formula, case, functional, remark, result
gaseous Zn(acac)2, name: bis(acetylacetonato)zinc, binary-encounter-Bethe (BEB) theory on Hartree-Fock orbitals with an ωB97M-V threshold, not checked against measurements, maximum total electron-impact ionization cross section 29.2 Å²; electron energy at the ionization cross section maximum 86 eV
gaseous CaI, name: calcium monoiodide, binary-encounter-Bethe (BEB) theory on Hartree-Fock orbitals with an ωB97M-V threshold, not checked against measurements, maximum total electron-impact ionization cross section 11.2 Å²; electron energy at the ionization cross section maximum 40 eV
gaseous SiH2Cl, name: chlorosilyl radical, binary-encounter-Bethe (BEB) theory on Hartree-Fock orbitals with an ωB97M-V threshold, -, maximum total electron-impact ionization cross section 7.26 Å²
gaseous Ge(SiCl3)Cl3, name: trichloro(trichlorosilyl)germane, binary-encounter-Bethe (BEB) theory on Hartree-Fock orbitals with an ωB97M-V threshold, not checked against measurements, maximum total electron-impact ionization cross section 22.3 Å²; electron energy at the ionization cross section maximum 72 eV
gaseous GeCl2I, name: dichloroiodogermyl radical, binary-encounter-Bethe (BEB) theory on Hartree-Fock orbitals with an ωB97M-V threshold, not checked against measurements, maximum total electron-impact ionization cross section 14.0 Å²; electron energy at the ionization cross section maximum 62 eV
gaseous As(NMe2)3, name: tris(dimethylamino)arsine, binary-encounter-Bethe (BEB) theory on Hartree-Fock orbitals with an ωB97M-V threshold, not checked against measurements, maximum total electron-impact ionization cross section 26.8 Å²; electron energy at the ionization cross section maximum 74 eV
gaseous ZrCl3(OEt), name: trichloro(ethoxo)zirconium, binary-encounter-Bethe (BEB) theory on Hartree-Fock orbitals with an ωB97M-V threshold, not checked against measurements; Hartree-Fock's electronic state may differ from DFT's, maximum total electron-impact ionization cross section 19.3 Å²; electron energy at the ionization cross section maximum 76 eV
gaseous TaCl5(py), name: pentachloro(pyridine)tantalum, binary-encounter-Bethe (BEB) theory on Hartree-Fock orbitals with an ωB97M-V threshold, not checked against measurements; Hartree-Fock's electronic state may differ from DFT's, maximum total electron-impact ionization cross section 29.7 Å²; electron energy at the ionization cross section maximum 74 eV